Simulation summary

According to r²SCAN+rVV10, Cs5CoO2Te [P4/mmm] has a valence-band hole effective mass within the ab plane of 13 m_0.